Simulation summary

Compound; Symmetry; System; Method; Result; experimental value
AuGdS2; C2/m; -; r²SCAN; "density 6.37 g/cm³; energy above competing phases 60 meV/atom; cohesive energy 4.79 eV/atom"; -
AsCrMnO5; C2/c; -; r²SCAN; "density 4.59 g/cm³; energy above competing phases 62 meV/atom; cohesive energy 4.82 eV/atom"; -
GePtU; Pnma; -; r²SCAN; "density 13.94 g/cm³; energy above competing phases -99 meV/atom; cohesive energy 5.87 eV/atom; states at Fermi level 0.56 per eV per atom"; -
PtTe2; P6_3/mmc; -; r2SCAN+rVV10; "density 7.87 g/cm³; energy above competing phases 75 meV/atom; cohesive energy 4.06 eV/atom"; PtTe2 (moncheite, P-3m1): density 10.16 g/cm³
BCrO3; Pnma; -; r2SCAN+U; "density 4.11 g/cm³; energy above competing phases 53 meV/atom"; -
CrO9Zr3; P-3; -; r2SCAN+rVV10; "density 4.26 g/cm³; energy above competing phases 43 meV/atom; cohesive energy 6.76 eV/atom"; -
KO4Tl2V; P2_1/m; -; r2SCAN+rVV10; "density 6.13 g/cm³; cohesive energy 4.67 eV/atom"; -
I; I41/amd; -; GGA-PBE; "density 4.75 g/cm³; energy above competing phases 112 meV/atom; cohesive energy 1.20 eV/atom; states at Fermi level 0.50 per eV per atom"; "I (Cmce): cohesive energy 1.11 eV per atom (298 K); I2 (orthorhombic, Cmce): density 4.93 g/cm³ (293 K)"
FeH6K2Sr; Fm-3m; -; GGA-PBE; "density 2.83 g/cm³; energy above competing phases 134 meV/atom; cohesive energy 2.36 eV/atom"; -
Ce2Co6Sc; P-3m1; spin-restricted; GGA-PBE; "density 8.75 g/cm³; cohesive energy 5.03 eV/atom; states at Fermi level 1.57 per eV per atom"; -
RbPaF6; Cmme; -; r2SCAN+rVV10; "density 4.85 g/cm³; energy above competing phases 84 meV/atom; cohesive energy 5.42 eV/atom"; -
CuF6Ni; R32; -; r2SCAN+U; "density 4.49 g/cm³; energy above competing phases 22 meV/atom"; -
FeCo9Ge20; R-3m; -; r²SCAN; "density 7.64 g/cm³; energy above competing phases 89 meV/atom; cohesive energy 4.15 eV/atom; states at Fermi level 0.40 per eV per atom"; -
CoGaLiNb; F-43m; -; GGA-PBE; "density 7.28 g/cm³; energy above competing phases -38 meV/atom; cohesive energy 4.39 eV/atom"; -
Eu2FeH6; Fm-3m; -; r²SCAN; "density 6.34 g/cm³; energy above competing phases -118 meV/atom; cohesive energy 3.14 eV/atom"; -
Al7B16Zr6; P-3m1; -; r²SCAN; "density 4.65 g/cm³; energy above competing phases 75 meV/atom; cohesive energy 6.06 eV/atom; states at Fermi level 0.18 per eV per atom"; -
LaS2Tl; R-3m; -; r2SCAN+rVV10; "density 5.86 g/cm³; energy above competing phases 8 meV/atom; cohesive energy 4.92 eV/atom"; -
SrCaZn4; Imm2; -; r²SCAN; "density 4.89 g/cm³; states at Fermi level 0.485 per eV per atom"; -
BaNd2O5Zn; I4/mcm; -; r²SCAN; "density 7.16 g/cm³; energy above competing phases -24 meV/atom"; -
BeC2N4Sr; Pbcn; -; r²SCAN; "density 2.81 g/cm³; energy above competing phases 33 meV/atom; cohesive energy 5.76 eV/atom"; -
AgCrF6Pd; R3; -; r2SCAN+U+rVV10; "density 5.17 g/cm³; energy above competing phases 47 meV/atom"; -
B6IrW; P3m1; spin-restricted; r²SCAN; "density 10.53 g/cm³; cohesive energy 6.67 eV/atom; states at Fermi level 0.29 per eV per atom"; -
B2GdNaPt6; P6/mmm; -; r²SCAN; "density 14.96 g/cm³; energy above competing phases 31 meV/atom; cohesive energy 5.87 eV/atom; states at Fermi level 0.19 per eV per atom"; -
CaPtSn; Pnma; -; r²SCAN; "density 8.76 g/cm³; energy above competing phases -89 meV/atom; cohesive energy 4.66 eV/atom; states at Fermi level 0.37 per eV per atom"; -